[PBEsol] α-cristobalite SiO2(101) with a single-silanol density of 4.9 nm⁻², band of the O-H stretch of weakly hydrogen-bonded OH bonded to Si (the lower in wavenumber of 2 such; 3 modes per cell) at the reacting site before the step O-H* + Si(nPr)(OMe)3 → O-Si(OMe)3* + C3H8, 1.6 nm² cell: bond length averaged over the stretching bonds = 0.985 Å